First-principles data

Compound & Symmetry & Method & Result & expt. \\
\hline
MoCl4 & P-31m & r²SCAN+U+rVV10 & heat of formation -1.1 eV per atom & MoCl4 (phase not stated): formation enthalpy -479 kJ/mol (298 K) \\
NaZn₂(SO₃)₂(OH)·H₂O & P1̄ & r²SCAN+rVV10 & electron effective mass me* (17° off the b-axis) 2.3 m_0; electron mass 29° off the [101̄] direction 3.8 m_0; electron mass 12° off the [101] direction 4.9 m_0 & - \\
Ag₅AtF₄ & C2/m & r2SCAN & mean net atomic charge of Ag from Bader analysis 0.62 e; mean net atomic charge of At from Bader analysis -0.10 e; mean net atomic charge of F from Bader analysis -0.75 e & - \\
Y₂TaRh₄Ge₃ & P4̄m2 & r2SCAN & real dielectric function ε1(633 nm) 3.4; imaginary permittivity ε″ at 633 nm 17 & - \\
La₅InTe₄ & I4/m & r²SCAN+rVV10 & interband part of Im ε(ω) at a photon energy of 3 eV 4.1; interband part of Im ε(ω) at a photon energy of 5 eV 7.5 & - \\
La₂MgCrO₆ & P1̄ & r²SCAN+SOC & magnetic anisotropy energy density 0.013 MJ/m³; magnetic anisotropy ΔE 0.0094 meV per magnetic atom & - \\
Rb5TcO4F2 & Amm2 & r2SCAN & mean net atomic charge of Rb from Bader analysis 0.86 e; mean net atomic charge of Tc from Bader analysis 2.08 e; mean net atomic charge of O from Bader analysis -1.16 e; mean net atomic charge of F from Bader analysis -0.88 e & - \\
Ca2B8O13(OH)2 & P-1 & r2SCAN & heat of formation -2.6 eV per atom & - \\